Relaxed structures from a DFT study of interstitial F at the Σ5 (310)[001] symmetric tilt grain boundary in θ-CuAl2

They can include metastable forms and reference structures, such as a clean host or a free molecule. Learned potentials proposed many of the starting structures, and made any amorphous part.

A bicrystal and its third vector (Al112Cu56F), relaxed in r2SCAN:
169
Lattice="9.5995 0 -0.0018 -2.3999 9.489 -0.0117 -0.0051 -0.0342 26.7317" pbc="T T T"
Cu 1.179 1.06 0
Cu 3.585 1.054 0.001
Cu 5.978 1.055 0.002
Cu 8.386 1.058 0.001
Al -0.016 3.393 0.002
Al 4.779 3.39 0.001
Al 2.381 5.244 0.001
Al 7.18 5.209 0
Al -0.028 6.383 0.007
Al 4.79 6.384 0.003
Al 2.38 8.3 0.002
Al 7.181 8.306 0
Al -0.019 8.807 1.521
Al 4.781 8.806 1.517
Al 2.384 2.549 1.645
Al 7.183 2.55 1.644
Cu -1.191 4.743 1.99
Cu 1.157 4.739 1.99
Cu 3.606 4.74 1.987
Cu 5.954 4.74 1.99
Al -0.02 0.729 2.25
Al 4.781 0.727 2.249
Al 2.379 6.945 2.273
Al 7.181 6.944 2.268
Al -0.022 3.114 3.521
Al 4.779 3.115 3.519
Al -0.018 6.299 3.619
Al 4.78 6.298 3.617
Cu -1.215 8.559 3.794
Cu 1.175 8.559 3.795
Cu 3.583 8.556 3.791
Cu 5.976 8.559 3.788
Al 2.379 1.301 4.08
Al 7.179 1.299 4.079
Al 2.379 4.498 4.221
Al 7.181 4.502 4.215
Al 2.375 6.932 5.384
Al 7.18 6.935 5.378
Al -0.022 0.589 5.476
Al 4.778 0.592 5.469
Cu 1.181 2.825 5.739
Cu 3.574 2.823 5.739
Cu 5.979 2.831 5.73
Cu 8.377 2.83 5.73
Al -0.017 5.074 6.003
Al 4.771 5.071 5.998
Al 4.779 8.288 6.048
Al -0.021 8.3 6.063
Al 2.375 1.195 7.318
Al 7.177 1.192 7.277
Al 7.176 4.414 7.335
Al 2.378 4.405 7.356
Cu -1.22 6.657 7.612
Cu 1.177 6.657 7.622
Cu 3.576 6.655 7.615
Cu 5.973 6.654 7.605
Al 2.367 8.896 7.881
Al 7.187 8.893 7.893
Al -0.021 2.548 7.969
Al 4.777 2.552 7.964
Al -0.014 4.99 9.128
Al 4.766 4.991 9.138
Al 4.776 8.19 9.245
Al -0.026 8.186 9.261
Cu 5.988 0.92 9.524
Cu 8.371 0.927 9.529
Cu 1.174 0.948 9.603
Cu 3.575 0.942 9.596
Al 2.377 3.195 9.746
Al 7.179 3.196 9.703
Al 2.388 6.371 9.842
Al 7.17 6.387 9.813
Al 4.854 2.548 11.031
Al -0.12 2.535 11.123
Al 2.409 8.758 11.112
Al 7.157 8.75 11.109
Cu 6.004 4.772 11.345
Cu 8.336 4.763 11.321
Cu 1.201 4.738 11.355
Cu 3.571 4.741 11.408
Al 2.371 0.433 11.743
Al -0.017 6.939 11.688
Al 4.778 6.939 11.665
Al 7.204 0.608 11.777
F 2.379 1.878 12.956
Al 2.348 3.601 13.321
Al 4.895 4.047 13.34
Al -0.086 4.45 13.345
Al -0.184 1.08 13.387
Al 5.021 1.161 13.368
Al 7.307 3.015 13.444
Al 7.151 6.047 13.363
Al 2.38 6.243 13.356
Cu 5.983 8.329 13.374
Cu -1.234 8.39 13.374
Cu 3.608 8.396 13.371
Cu 1.199 8.457 13.374
Al 7.199 0.58 14.969
Al -0.016 6.879 15.035
Al 2.362 0.229 15.118
Al 4.78 6.881 15.051
Cu 1.211 4.673 15.339
Cu 3.57 4.665 15.287
Cu 6.004 4.692 15.354
Cu 8.347 4.693 15.383
Al -0.055 2.475 15.616
Al 2.447 8.669 15.645
Al 4.813 2.475 15.673
Al 7.11 8.652 15.663
Al 2.4 6.283 16.882
Al 7.161 6.29 16.915
Al 2.383 3.13 16.975
Al 7.179 3.132 17.006
Cu 1.168 0.877 17.182
Cu 3.582 0.874 17.179
Cu 5.985 0.864 17.207
Cu 8.373 0.871 17.206
Al -0.029 8.112 17.488
Al 4.776 8.123 17.491
Al -0.012 4.92 17.587
Al 4.77 4.92 17.571
Al -0.024 2.493 18.772
Al 4.778 2.497 18.769
Al 2.377 8.82 18.86
Al 7.174 8.818 18.856
Cu -1.222 6.585 19.118
Cu 1.177 6.583 19.104
Cu 3.577 6.574 19.113
Cu 5.971 6.575 19.129
Al 2.373 1.121 19.441
Al 2.376 4.333 19.372
Al 7.174 4.34 19.391
Al 7.176 1.121 19.456
Al -0.02 5.007 20.73
Al 4.771 5 20.735
Al -0.024 8.22 20.681
Al 4.775 8.214 20.682
Cu 1.177 2.76 20.996
Cu 3.573 2.757 20.995
Cu 5.976 2.76 21.004
Cu 8.372 2.763 21.004
Al -0.026 0.523 21.27
Al 4.774 0.522 21.269
Al 2.371 6.86 21.347
Al 7.177 6.867 21.353
Al 2.375 4.43 22.512
Al 7.175 4.433 22.518
Al 2.375 1.232 22.653
Al 7.174 1.231 22.657
Cu -1.222 8.49 22.947
Cu 1.169 8.489 22.945
Cu 3.577 8.486 22.942
Cu 5.97 8.49 22.945
Al -0.025 6.23 23.113
Al 4.772 6.228 23.114
Al -0.027 3.047 23.217
Al 4.772 3.046 23.215
Al -0.028 0.662 24.487
Al 4.772 0.658 24.485
Al 2.374 6.876 24.462
Al 7.173 6.875 24.464
Cu 1.148 4.673 24.746
Cu 3.598 4.672 24.748
Cu 5.945 4.672 24.743
Cu 8.401 4.675 24.745
Al 2.375 2.481 25.087
Al 7.174 2.483 25.092
Al -0.028 8.735 25.218
Al 4.772 8.737 25.217
